Relaxed structures from a DFT study of Cl on Te's site at the Zn core of the 30° Shockley partial in ZnTe (F-43m)

They can include metastable forms and reference structures, such as a clean host or a free molecule. Learned potentials proposed many of the starting structures, and made any amorphous part.

The defect in the dipole's cell (ClTe287Zn288, net moment 1 μB), relaxed in r2SCAN:
576
Lattice="23.1802 -21.2111 1.0321 21.8721 21.2111 -1.1864 0 0 17.2967" pbc="T T T"
Te 11.876 10.114 -0.568
Zn 14.382 10.989 -0.454
Zn 29.385 11.08 -0.528
Te 29.39 13.699 -0.491
Te 16.929 6.586 -0.391
Te 24.454 6.618 -0.35
Zn 19.424 7.471 -0.352
Zn 26.927 7.525 -0.409
Te 19.41 10.125 -0.383
Te 26.908 10.16 -0.43
Zn 21.907 11.016 -0.377
Te 14.412 13.662 -0.448
Te 21.921 13.665 -0.354
Zn 16.924 14.535 -0.373
Zn 24.42 14.566 -0.384
Zn 24.523 3.976 -0.267
Te 24.459 17.209 -0.312
Zn 19.502 18.086 -0.27
Te 27.231 -0.455 -0.068
Zn 22.231 0.437 -0.078
Zn 29.67 0.499 -0.103
Zn 14.736 0.344 -0.002
Zn 19.9 -3.096 0.105
Zn 27.43 -3.107 0.146
Te 17.427 -3.984 0.169
Te 32.596 -3.886 0.278
Te 15.008 -7.518 0.354
Zn 32.571 -6.582 0.371
Zn 12.474 -3.078 0.353
Zn 10.015 -6.625 0.59
Te 10.001 -4.022 0.642
Te 40.162 -4.012 0.731
Zn 35.128 -3.009 0.655
Zn 5.091 -3.088 0.81
Te 42.828 -0.462 0.893
Te 5.178 -0.441 0.93
Te 35.257 -0.31 0.975
Zn 40.372 0.433 0.96
Zn 2.734 0.458 1.028
Te 40.483 3.086 1.157
Zn 5.517 3.974 1.276
Te 35.666 6.79 1.436
Zn 8.108 7.467 1.482
Te 10.689 2.973 1.565
Zn 30.635 7.608 1.626
Te 30.644 10.22 1.622
Te 33.073 3.252 1.658
Zn 13.172 3.898 1.719
Te 13.152 6.573 1.672
Te 28.189 6.645 1.749
Te 15.648 10.12 1.718
Zn 25.654 11.043 1.741
Zn 28.154 14.587 1.689
Zn 28.239 4.009 1.843
Te 20.701 6.606 1.82
Zn 15.652 7.454 1.757
Zn 23.187 7.496 1.811
Te 23.165 10.141 1.784
Zn 18.15 11.001 1.774
Te 18.171 13.66 1.791
Te 25.66 13.681 1.767
Zn 20.677 14.546 1.813
Te 18.287 3.071 1.878
Te 25.786 3.087 1.903
Zn 20.768 3.957 1.902
Zn 35.371 4.316 1.919
Te 20.727 17.198 1.884
Zn 23.235 18.105 1.864
Zn 11.171 0.301 1.981
Te 23.497 -0.454 2.099
Te 30.894 -0.453 2.078
Zn 18.501 0.429 2.096
Zn 25.957 0.446 2.075
Te 16.053 -0.471 2.167
Te 26.149 -18.103 2.28
Zn 21.15 -17.213 2.292
Te 21.173 -3.979 2.275
Te 28.722 -3.979 2.334
Zn 16.169 -3.104 2.336
Zn 23.656 -3.098 2.262
Te 21.24 -14.571 2.387
Te 28.753 -14.576 2.403
Zn 23.757 -13.683 2.369
Te 23.772 -11.033 2.395
Zn 26.281 -10.159 2.414
Zn 18.788 -10.134 2.433
Te 18.752 -7.501 2.41
Te 26.266 -7.505 2.379
Zn 21.242 -6.62 2.362
Zn 28.771 -6.64 2.431
Zn 31.223 -3.099 2.38
Zn 33.194 0.725 2.415
Zn 16.33 -13.637 2.507
Te 31.302 -11.066 2.504
Te 16.29 -11.017 2.515
Zn 13.756 -6.642 2.531
Te 13.717 -4.028 2.483
Zn 33.809 -10.188 2.608
Te 33.823 -7.502 2.553
Zn 11.274 -10.138 2.684
Te 11.268 -7.523 2.724
Zn 36.337 -6.651 2.731
Te 36.393 -3.974 2.791
Zn 8.807 -3.098 2.848
Te 6.304 -3.996 2.948
Zn 38.933 -3.138 2.907
Te 8.86 -0.475 3.083
Te 39.138 -0.476 3.102
Zn 36.684 0.398 3.125
Zn 6.439 0.48 3.085
Zn 44.071 0.451 3.078
Te 1.475 -0.449 3.175
Te 6.774 3.109 3.441
Zn 39.349 4.04 3.365
Te 36.882 3.063 3.529
Zn 9.367 3.919 3.638
Zn 34.394 7.636 3.648
Te 9.352 6.59 3.669
Zn 31.861 4.192 3.839
Te 31.9 6.786 3.778
Zn 11.873 7.439 3.814
Te 11.88 10.123 3.759
Zn 29.388 11.08 3.807
Te 29.39 13.701 3.838
Te 14.509 3.05 3.937
Te 16.933 6.595 3.937
Zn 26.929 7.528 3.917
Te 19.411 10.13 3.941
Te 26.909 10.162 3.896
Zn 14.384 10.998 3.869
Zn 21.908 11.018 3.948
Te 14.409 13.669 3.87
Zn 24.42 14.567 3.94
Te 29.486 3.101 3.999
Zn 16.997 3.939 4.022
Te 24.455 6.619 3.975
Zn 19.428 7.476 3.975
Te 21.921 13.666 3.969
Zn 16.924 14.529 3.957
Te 24.458 17.21 4.009
Te 22.051 3.08 4.08
Zn 24.521 3.976 4.058
Zn 19.502 18.085 4.06
Zn 22.239 0.439 4.25
Zn 29.64 0.441 4.238
Te 12.356 -0.497 4.31
Te 19.777 -0.454 4.27
Te 27.195 -0.456 4.266
Zn 14.79 0.423 4.318
Te 22.378 -18.108 4.443
Zn 24.911 -17.214 4.442
Te 24.932 -3.98 4.441
Zn 19.909 -3.095 4.431
Te 24.993 -14.563 4.527
Te 22.501 -7.501 4.529
Zn 24.998 -6.628 4.531
Te 17.439 -3.987 4.498
Zn 27.423 -3.101 4.468
Te 17.528 -14.55 4.644
Zn 20.034 -13.664 4.564
Zn 27.519 -13.694 4.566
Te 20.027 -11.026 4.59
Te 27.539 -11.033 4.582
Zn 22.528 -10.146 4.558
Te 30.061 -7.499 4.607
Zn 17.497 -6.618 4.578
Te 32.592 -3.905 4.582
Zn 12.457 -3.104 4.636
Zn 30.058 -10.177 4.66
Zn 15.041 -10.134 4.696
Te 15.017 -7.515 4.683
Zn 32.566 -6.594 4.688
Te 12.534 -10.972 4.843
Zn 10.02 -6.641 4.912
Te 10.003 -4.03 4.981
Zn 35.14 -3.131 4.965
Te 40.164 -4.023 5.067
Zn 5.092 -3.09 5.129
Zn 33.148 0.732 5.071
Te 42.828 -0.465 5.232
Te 5.185 -0.443 5.237
Te 35.451 -0.478 5.303
Zn 40.373 0.445 5.291
Zn 2.74 0.46 5.344
Zn 10.045 0.301 5.407
Te 40.552 3.095 5.495
Zn 5.529 3.969 5.613
Zn 35.652 4.082 5.694
Te 35.674 6.701 5.743
Te 10.585 2.965 5.807
Zn 8.116 7.447 5.84
Te 33.178 3.236 5.894
Te 13.126 6.52 5.997
Zn 30.642 7.609 5.964
Te 15.637 10.104 6.041
Te 30.645 10.223 5.962
Zn 28.145 14.58 6.02
Zn 13.135 3.816 6.052
Zn 28.229 4.012 6.138
Te 20.704 6.608 6.146
Te 28.191 6.649 6.076
Zn 15.625 7.431 6.082
Zn 23.191 7.496 6.137
Te 23.164 10.14 6.109
Zn 18.142 10.988 6.099
Zn 25.654 11.038 6.068
Te 18.17 13.648 6.117
Te 25.654 13.674 6.093
Zn 20.675 14.541 6.138
Te 18.297 3.073 6.209
Te 25.781 3.088 6.234
Zn 20.776 3.959 6.231
Te 20.732 17.193 6.21
Zn 23.242 18.103 6.188
Te 23.495 -0.453 6.435
Te 31.077 -0.386 6.35
Zn 18.507 0.43 6.414
Zn 25.954 0.448 6.412
Te 16.058 -0.463 6.484
Te 26.153 -18.102 6.596
Zn 21.186 -17.208 6.63
Te 21.176 -3.977 6.604
Te 28.746 -3.955 6.646
Zn 16.158 -3.101 6.647
Zn 23.659 -3.097 6.588
Te 21.255 -14.564 6.714
Te 28.757 -14.581 6.733
Zn 23.765 -13.675 6.695
Te 23.779 -11.025 6.718
Zn 26.287 -10.148 6.737
Te 18.754 -7.5 6.739
Te 26.277 -7.492 6.7
Zn 21.243 -6.618 6.688
Zn 28.783 -6.62 6.747
Zn 31.239 -3.038 6.661
Zn 16.295 -13.638 6.819
Te 31.303 -11.08 6.839
Te 16.291 -11.016 6.843
Zn 18.786 -10.133 6.76
Zn 13.755 -6.622 6.848
Te 13.703 -4.008 6.8
Zn 33.804 -10.189 6.934
Te 33.82 -7.507 6.876
Zn 11.27 -10.118 7.03
Te 11.266 -7.506 7.062
Zn 36.341 -6.679 7.066
Te 36.396 -4.009 7.137
Zn 8.768 -3.064 7.155
Zn 38.926 -3.136 7.233
Te 6.286 -4.009 7.273
Te 39.107 -0.47 7.435
Zn 6.477 0.391 7.407
Zn 44.088 0.449 7.402
Te 1.492 -0.452 7.499
Te 8.871 -0.51 7.544
Zn 36.674 0.502 7.479
Zn 39.348 4.017 7.671
Te 6.757 3.056 7.776
Te 36.85 3.124 7.814
Zn 34.421 7.578 7.928
Zn 9.351 3.787 7.983
Te 9.36 6.508 8.011
Zn 31.909 4.094 8.073
Te 31.93 6.71 8.083
Zn 11.86 7.425 8.133
Te 11.874 10.11 8.08
Zn 29.388 11.078 8.141
Zn 26.932 7.524 8.243
Te 26.909 10.16 8.224
Zn 14.382 10.982 8.194
Te 14.412 13.652 8.203
Te 29.39 13.698 8.167
Te 14.492 3.011 8.265
Te 29.5 3.122 8.304
Zn 16.968 3.927 8.337
Te 16.927 6.588 8.258
Te 24.457 6.621 8.304
Zn 19.422 7.472 8.297
Te 19.408 10.126 8.266
Zn 21.905 11.016 8.272
Te 21.919 13.665 8.295
Zn 16.924 14.524 8.279
Zn 24.419 14.566 8.265
Te 24.459 17.208 8.338
Te 22.057 3.082 8.411
Zn 24.527 3.979 8.389
Zn 19.504 18.083 8.382
Te 12.338 -0.551 8.506
Zn 29.722 0.496 8.469
Te 19.769 -0.452 8.599
Te 27.272 -0.447 8.567
Zn 14.735 0.344 8.648
Zn 22.231 0.44 8.579
Te 22.408 -18.111 8.777
Zn 24.929 -17.214 8.767
Te 17.429 -3.981 8.818
Te 24.948 -3.971 8.763
Zn 19.902 -3.093 8.755
Zn 27.443 -3.098 8.781
Te 24.998 -14.561 8.852
Zn 20.027 -13.666 8.883
Zn 27.517 -13.687 8.888
Te 20.032 -11.026 8.913
Te 27.539 -11.026 8.905
Zn 22.532 -10.143 8.881
Te 22.509 -7.497 8.852
Te 30.058 -7.489 8.928
Zn 17.49 -6.614 8.901
Zn 25.006 -6.622 8.853
Te 32.575 -3.903 8.894
Te 17.525 -14.559 8.952
Zn 30.055 -10.163 8.978
Zn 15.034 -10.134 9.014
Te 15.009 -7.512 9.003
Zn 32.564 -6.595 9.009
Zn 12.474 -3.078 9.004
Te 12.54 -11.015 9.157
Zn 10.016 -6.625 9.252
Te 10.001 -4.022 9.296
Zn 35.111 -3.155 9.29
Te 40.166 -4.027 9.387
Zn 5.09 -3.089 9.46
Te 35.368 -0.465 9.6
Te 42.829 -0.467 9.551
Te 5.18 -0.441 9.58
Zn 40.374 0.443 9.603
Zn 2.736 0.458 9.678
Te 40.562 3.091 9.808
Zn 5.519 3.973 9.924
Zn 35.681 4.096 9.991
Te 35.68 6.704 10.07
Zn 8.108 7.465 10.131
Zn 33.171 0.722 10.162
Te 10.687 2.973 10.213
Te 33.185 3.28 10.253
Te 13.15 6.573 10.321
Zn 30.671 7.567 10.265
Te 30.658 10.188 10.278
Zn 28.152 14.588 10.341
Zn 13.17 3.898 10.368
Te 28.206 6.643 10.399
Zn 15.65 7.454 10.407
Te 15.646 10.12 10.37
Te 23.163 10.142 10.433
Zn 18.148 10.999 10.425
Zn 25.652 11.043 10.39
Te 18.17 13.658 10.446
Te 25.659 13.681 10.417
Te 18.286 3.072 10.527
Zn 28.26 4.011 10.474
Te 20.699 6.607 10.469
Zn 23.185 7.498 10.46
Zn 20.676 14.543 10.462
Te 20.728 17.195 10.536
Zn 23.237 18.103 10.513
Zn 11.17 0.301 10.63
Te 25.807 3.088 10.556
Zn 20.766 3.958 10.551
Te 23.521 -0.449 10.746
Te 30.965 -0.443 10.715
Zn 18.498 0.43 10.746
Zn 25.989 0.447 10.709
Te 16.051 -0.472 10.817
Te 26.153 -18.103 10.928
Zn 21.196 -17.207 10.95
Te 21.181 -3.974 10.924
Zn 23.665 -3.094 10.908
Te 21.256 -14.564 11.034
Zn 23.766 -13.676 11.018
Te 23.78 -11.026 11.043
Te 26.274 -7.496 11.026
Zn 21.245 -6.616 11.009
Te 28.739 -3.967 10.977
Zn 16.168 -3.106 10.985
Zn 31.249 -3.114 11.013
Te 28.754 -14.576 11.051
Zn 16.306 -13.641 11.121
Zn 26.287 -10.152 11.063
Zn 18.786 -10.133 11.078
Te 18.756 -7.499 11.058
Zn 28.78 -6.634 11.077
Te 13.716 -4.031 11.133
Te 31.301 -11.068 11.152
Te 16.292 -11.018 11.161
Te 33.819 -7.506 11.198
Zn 13.754 -6.645 11.181
Zn 11.286 -10.159 11.347
Zn 33.807 -10.192 11.255
Te 11.271 -7.54 11.381
Zn 36.339 -6.679 11.39
Te 36.391 -4.003 11.459
Zn 8.807 -3.098 11.5
Te 6.304 -3.996 11.598
Zn 38.929 -3.149 11.552
Te 8.86 -0.475 11.734
Te 39.098 -0.481 11.745
Zn 44.074 0.449 11.727
Zn 6.44 0.482 11.734
Te 1.478 -0.451 11.826
Zn 36.667 0.475 11.765
Zn 39.364 4.026 11.965
Te 6.775 3.11 12.091
Te 36.876 3.099 12.106
Zn 9.367 3.92 12.287
Te 9.352 6.591 12.318
Zn 34.444 7.542 12.275
Te 31.939 6.714 12.426
Te 11.879 10.125 12.409
Zn 29.392 11.069 12.447
Zn 31.941 4.107 12.469
Zn 11.873 7.44 12.464
Te 26.91 10.16 12.543
Zn 14.384 10.996 12.524
Te 14.409 13.669 12.534
Te 29.391 13.692 12.485
Te 14.507 3.049 12.585
Te 16.931 6.595 12.586
Te 24.457 6.618 12.621
Zn 19.426 7.476 12.624
Zn 26.931 7.526 12.558
Te 19.41 10.129 12.591
Zn 21.906 11.018 12.597
Te 21.921 13.666 12.619
Zn 16.923 14.533 12.61
Zn 24.419 14.567 12.589
Te 22.055 3.08 12.726
Te 29.529 3.121 12.651
Zn 16.994 3.939 12.671
Zn 24.524 3.976 12.701
Te 24.459 17.209 12.658
Zn 19.502 18.082 12.708
Te 19.782 -0.455 12.916
Te 27.243 -0.452 12.902
Zn 22.245 0.438 12.891
Zn 29.676 0.496 12.858
Te 12.355 -0.499 12.959
Zn 14.788 0.423 12.967
Te 22.406 -18.112 13.104
Zn 24.93 -17.213 13.098
Te 17.439 -3.991 13.146
Te 24.944 -3.973 13.088
Zn 19.909 -3.096 13.078
Zn 27.439 -3.103 13.113
Te 24.997 -14.561 13.178
Zn 20.03 -13.665 13.201
Zn 27.521 -13.693 13.216
Te 20.029 -11.026 13.235
Te 27.54 -11.032 13.232
Zn 22.53 -10.143 13.203
Te 22.505 -7.498 13.176
Zn 17.494 -6.624 13.224
Zn 25.003 -6.624 13.178
Te 32.58 -3.913 13.24
Te 17.526 -14.556 13.268
Zn 30.059 -10.178 13.308
Zn 15.036 -10.147 13.335
Te 15.014 -7.526 13.332
Te 30.059 -7.5 13.257
Zn 32.566 -6.609 13.339
Zn 12.455 -3.107 13.285
Te 12.549 -11.044 13.492
Zn 10.02 -6.646 13.56
Te 10.003 -4.035 13.63
Zn 35.121 -3.158 13.622
Te 40.158 -4.014 13.721
Zn 5.091 -3.088 13.777
Te 42.814 -0.467 13.878
Te 5.187 -0.441 13.886
Te 35.353 -0.448 13.916
Zn 40.352 0.424 13.921
Zn 2.743 0.46 13.992
Zn 10.046 0.302 14.057
Te 40.555 3.077 14.106
Zn 5.534 3.97 14.266
Zn 35.742 4.024 14.293
Te 35.706 6.636 14.428
Te 10.585 2.966 14.456
Zn 8.118 7.449 14.49
Zn 33.155 0.705 14.562
Te 33.246 3.263 14.643
Te 13.126 6.521 14.646
Zn 30.65 7.587 14.586
Te 30.652 10.204 14.597
Zn 13.135 3.816 14.701
Te 28.192 6.648 14.719
Zn 15.626 7.43 14.732
Te 15.639 10.103 14.693
Zn 18.142 10.989 14.749
Zn 25.651 11.037 14.712
Te 25.653 13.674 14.739
Zn 28.144 14.581 14.661
Zn 28.233 4.016 14.793
Te 20.703 6.606 14.792
Zn 23.189 7.495 14.781
Te 23.163 10.139 14.755
Te 18.171 13.65 14.767
Zn 20.677 14.541 14.787
Zn 23.242 18.104 14.836
Te 18.295 3.071 14.855
Te 25.788 3.085 14.874
Zn 20.774 3.957 14.875
Te 20.732 17.194 14.858
Zn 25.966 0.445 15.047
Te 16.058 -0.466 15.13
Te 23.504 -0.454 15.073
Te 30.946 -0.454 15.056
Zn 18.507 0.427 15.058
Zn 23.66 -3.098 15.235
Te 26.16 -18.102 15.255
Zn 21.199 -17.206 15.273
Zn 23.761 -13.677 15.343
Zn 21.242 -6.621 15.335
Te 21.177 -3.979 15.251
Te 28.735 -3.969 15.305
Zn 16.157 -3.104 15.294
Te 21.246 -14.565 15.359
Te 28.759 -14.579 15.383
Zn 16.308 -13.64 15.434
Te 23.775 -11.028 15.366
Zn 26.284 -10.154 15.386
Zn 18.787 -10.139 15.403
Te 18.752 -7.505 15.386
Te 26.271 -7.498 15.35
Zn 28.777 -6.635 15.401
Te 13.703 -4.014 15.448
Zn 31.247 -3.127 15.364
Te 31.304 -11.077 15.489
Te 16.29 -11.024 15.488
Te 33.819 -7.5 15.531
Zn 13.753 -6.628 15.493
Zn 33.806 -10.186 15.585
Zn 11.279 -10.139 15.656
Te 11.269 -7.525 15.703
Zn 36.335 -6.659 15.723
Te 36.377 -3.975 15.804
Zn 8.767 -3.062 15.8
Te 6.286 -4.008 15.919
Zn 38.908 -3.122 15.88
Zn 44.084 0.45 16.042
Te 1.488 -0.45 16.143
Te 39.071 -0.435 16.085
Zn 6.478 0.393 16.056
Zn 36.624 0.452 16.112
Cl 36.964 2.971 16.129
Te 8.871 -0.509 16.192
Zn 39.452 4.031 16.265
Te 6.76 3.057 16.428
Zn 9.353 3.788 16.633
Zn 34.393 7.574 16.556
Te 9.361 6.51 16.66
Te 31.908 6.734 16.745
Zn 31.88 4.134 16.777
Zn 11.861 7.427 16.782
Te 14.493 3.01 16.912
Te 29.488 3.121 16.96
Zn 16.97 3.926 16.985
Te 22.053 3.079 17.053
Te 12.339 -0.551 17.152
Te 19.768 -0.454 17.243
Te 22.395 -18.11 17.43
Zn 24.923 -17.213 17.419
Te 24.937 -3.979 17.413
Te 24.994 -14.562 17.5
Zn 20.016 -13.683 17.531
Zn 27.516 -13.687 17.537
Zn 22.523 -10.154 17.529
Te 22.501 -7.507 17.501
Zn 17.489 -6.618 17.548
Zn 24.998 -6.631 17.503
Te 17.487 -14.573 17.598
Te 20.019 -11.042 17.561
Te 27.54 -11.027 17.554
Zn 30.056 -10.159 17.628
Te 30.063 -7.485 17.581
Zn 15.035 -10.14 17.659
Te 12.54 -11.021 17.798
